Computed values

adsorbate-free Mo(110) surface, ordered monolayer of the carboxylic acid C13H10O2 (R-COOH → RCOO* + ½ H2, R = biphenyl-4-yl), coverage 4.77 molecules nm⁻², 2 per surface cell by r2SCAN+rVV10 on rev-vdW-DF2 geometries (remark: not checked against measurements) => grafting energy per molecule from the vapour onto the ungrafted surface (favourable when negative) -2.97 eV, substrate workfunction (WF) before SAM deposition 4.76 eV
adsorbate-free Cu(111) surface, ordered monolayer of the alkyne C12H5F17 (R-C≡CH → RCC* + ½ H2, R = 1H,1H,2H,2H-perfluorodecyl), coverage 3.04 molecules nm⁻², 1 per surface cell by rev-vdW-DF2 (remark: not checked against measurements) => grafting energy per molecule from the vapour onto the ungrafted surface (favourable when negative) -1.31 eV, grafting energy per unit area from the vapour onto the ungrafted surface (negative = favourable) -4.0 eV/nm², substrate workfunction (WF) before SAM deposition 5.06 eV
pristine m-HfO2(001), ordered monolayer of the carboxylic acid C5H10O2 (R-COOH → RCOO* + H*, R = butyl, H* on a surface anion), coverage 3.79 molecules nm⁻², 1 per surface cell by BEEF-vdW on rev-vdW-DF2 geometries (remark: not checked against measurements; includes a rearrangement of the surface) => grafting energy per molecule from the vapour onto the ungrafted surface (favourable when negative) -1.87 eV
clean alpha-Al2O3 (0001), ordered monolayer of the thiol C10H5F17S (R-SH → RS* + H*, R = 1H,1H,2H,2H-perfluorodecyl, H* on a surface anion), coverage 3.41 molecules nm⁻², 2 per surface cell by r2SCAN+rVV10 on rev-vdW-DF2 geometries (remark: not checked against measurements) => grafting energy per molecule from the vapour onto the ungrafted surface (favourable when negative) -2.52 eV
adsorbate-free Ru(0001) surface, ordered monolayer of the carboxylic acid C12H24O3 (R-COOH → RCOO* + ½ H2, R = 11-hydroxyundecyl), coverage 5.29 molecules nm⁻², 1 per surface cell by rev-vdW-DF2 (remark: not checked against measurements) => grafting energy per molecule from the vapour onto the ungrafted surface (favourable when negative) -2.18 eV, grafting energy per unit area from the vapour onto the ungrafted surface (negative = favourable) -11.5 eV/nm², substrate workfunction (WF) before SAM deposition 5.35 eV
adsorbate-free W(110) surface, ordered monolayer of the thiol C11H24S (R-SH → RS* + ½ H2, R = undecyl), coverage 3.54 molecules nm⁻², 1 per surface cell by optB88-vdW on rev-vdW-DF2 geometries (remark: not checked against measurements) => grafting energy per molecule from the vapour onto the ungrafted surface (favourable when negative) -3.61 eV
adsorbate-free Co(0001) surface, ordered monolayer of the phosphonic acid C11H25O3P (R-PO(OH)2 → RPO3H* + ½ H2, R = undecyl), coverage 4.76 molecules nm⁻², 1 per surface cell by BEEF-vdW on rev-vdW-DF2 geometries (remark: not checked against measurements) => grafting energy per molecule from the vapour onto the ungrafted surface (favourable when negative) -1.91 eV, substrate workfunction (WF) before SAM deposition 5.14 eV
bare Cu2O(111), ordered monolayer of the alcohol C10H5F17O (R-OH → RO* + H*, R = 1H,1H,2H,2H-perfluorodecyl, H* on a surface anion), 2.15 molecules per nm², 2 per cell by r2SCAN+rVV10 on rev-vdW-DF2 geometries (remark: not checked against measurements; a non-stoichiometric surface may be more stable; protons moved, so the layer isn't quite the equation's product; includes a rearrangement of the surface) => grafting energy per molecule from the vapour onto the ungrafted surface (favourable when negative) -2.01 eV